{"compound": "bare Ru(0001)", "system": "surface Ru atom (bonded to 9 Ru, and to C and Si of the adsorbate; 0.2 Å above the adsorbate-free surface's top heavy atom) beside reacted SiMe3F (split into C2H6FSi (on Ru) and CH3 (on Ru)), coverage 0.99 per nm²", "method": "r2SCAN+rVV10", "remark": "other products may be lower", "shortest bond length Ru-Ru [Å]": 2.67, "longest bond length Ru-Ru [Å]": 2.78, "bond length Ru-C (to the adsorbate) [Å]": 2.17, "bond length Ru-Si (to the adsorbate) [Å]": 2.43}